compound & space group & case & theory & remark & result \\
\hline
diamond cubic elemental silicon & Fd$\bar{3}$m, cubic & substitutional Zn atom neighboring a substitutional Sn atom, in its lowest form at each charge & DD-r²SCAN & - & lowest principal value of the elastic dipole (positive if it expands the crystal) (charge -2, Fermi level at the valence band top) 7.2 eV; middle principal value of the elastic dipole (positive if it expands the crystal) (charge -2, Fermi level at the valence band top) 8.1 eV; highest principal value of the elastic dipole (positive if it expands the crystal) (charge -2, Fermi level at the valence band top) 8.1 eV \\
wurtzite AlN with Li on 4.17% of the cation sites and Si on 8.33% of the cation sites & - & stress-free, one quasi-random Al42Si4Li2N48 cell, lowest unconstrained path found for polarization reversal in 48 formula units & HSE06 on r²SCAN+rVV10 geometries & not checked against measurements & switching barrier 82.9 meV per formula unit \\
amorphous InGaO_x (In/Ga = 1/5) & - & O atom (bonded to 3 Ga; 3.81 Å from the defect) at interstitial H (charge -1; as a hydroxyl; nearest metals Ga at 2.4 Å, Ga at 2.5 Å, Ga at 2.5 Å, Ga at 2.7 Å and Ga at 2.8 Å) & LAK on r²SCAN geometries & such values missed their lab check; a learned potential made the glass; metals trap two of the electrons, and in HSE06 such forms are almost never as stable as charge +1 & quadrupole coupling C_Q of ¹⁷O 4.33 MHz \\
an extra Hf atom in amorphous Ni55W45 & - & relaxed from the largest voids, mean over sites & DFT (r2SCAN) & this method missed its lab check; a learned potential made the glass; single hops understate the barrier to diffusion & barrier of the easiest single hop 2.82 eV \\
m-HfO$_{2}$($\bar{1}$11) surface, modified from bare by replacing O with 2 F (1.5 nm⁻²) & - & recoil ejection of HfF from the surface, kick along the outward normal to the group HfF as a whole with ligands that it shared with its neighbours, which has 6 Hf-O and 1 F-Hf bonds to the surface and whose Hf lies 1.93 Å below the highest atom, 1.31 nm² cell at 0 K & r²SCAN molecular dynamics & not checked against measurements & outward kinetic energy left to the HfF2O2 once it has escaped (estimated after a recoil of 25.41 eV) 1.05 eV; outward kinetic energy left to the HfF2O2 once it has escaped (estimated after a recoil of 30.34 eV) 6.69 eV \\
clean Cu(100) & - & ordered monolayer of the phosphonic acid C6H2F5O3P (R-PO(OH)2 → RPO3H* + ½ H2, R = pentafluorophenyl) & BEEF-vdW on rev-vdW-DF2 geometries & this kind of calculation missed its lab check & packing density with the lowest energy per molecule (out of 2.63, 3.16 and 3.94) 3.94 molecules/nm² \\
B4 zinc monoxide & - & substitutional Ru impurity at the Zn site, net spin 5 μB at charge +1 and 4 μB at charge 0 & HISS + one-dimensional multiphonon theory with HSE06 coupling & such values missed their lab check badly, and real capture can be far faster & direct multiphonon capture cross-section at 300 K (hole capture at charge 0) 1.6e-24 cm² \\
wurtzite gallium mononitride & - & substitutional Ru impurity at the Ga site, charge +2, spin 1/2, about Cs symmetry, nucleus: N with 1 Ru at 1.88 Å and 3 Ga at 2.02 to 2.07 Å, 1.88 Å from the atom with the most spin & hybrid DFT (HSE06) & - & isotropic ¹⁴N hyperfine coupling a 0.45 MHz; axial ¹⁴N hyperfine coupling b (A∥ = a + 2b) 4.18 MHz; quadrupole coupling eQVzz/h of ¹⁴N 1.38 MHz; field-gradient asymmetry η 0.48; net spin on the atom (in its Voronoi cell) 0.060 electrons; net s spin on the atom (in its PAW sphere) 0.001 electrons \\
amorphous InGaO_x (In/Ga = 3/1) & - & O atom (bonded to 3 In and 1 Ga; 3.02 Å from the defect) at an O vacancy holding one H (charge -1; as H on metal; the missing O was bonded to 3 In and 1 Ga; nearest metals In at 2.1 Å, In at 2.2 Å, Ga at 2.5 Å, In at 2.7 Å and In at 3.6 Å) & DFT (r2SCAN) & such values missed their lab check; a learned potential made the glass; it may ionize in a larger cell; metals trap two of the electrons, and in HSE06 such forms are almost never as stable as charge +1 & quadrupole coupling C_Q of ¹⁷O 2.74 MHz; field-gradient asymmetry η 0.65 \\
CHCCHC(a) → CCHCC(a) + H(a) on RuAl(110)-Al/Ru & - & - & harmonic transition-state theory on optB88-vdW//rev-vdW-DF2 & the same calculation in rev-vdW-DF2 missed its lab check on barriers & log10 of the forward rate constant in s⁻¹ (200 °C) 6.0; log10 of the forward rate constant in s⁻¹ (300 °C) 7.3; log10 of the forward rate constant in s⁻¹ (400 °C) 8.2; log10 of the backward rate constant in s⁻¹ (300 °C, per site at unit coverages) 6.5 \\
gas-phase ligand-exchange reaction AlH(CH$_{3}$)$_{2}$ + BBr$_{3}$ → AlH(CH$_{3}$)Br + BBr$_{2}$CH$_{3}$ & - & - & r²SCAN-D4//ωB97X-D3(BJ) & not checked against measurements & activation enthalpy at 298 K (from separated reactants, singlet path) -0.2 kJ/mol \\
InN in the P63mc structure containing 4.5×10²⁰ selenium impurities per cubic centimeter on 1.39% of the nitrogen lattice positions & - & periodic array of neutral dopants, at the undoped r2SCAN lattice & DFT (r2SCAN) & not checked against measurements & mean linear lattice strain if the cell were freed 0.329 %; lattice strain along c if the cell were freed 0.392 %; lattice strain perpendicular to c if the cell were freed 0.297 %; linear lattice strain per dopant density 7.38 Å³ \\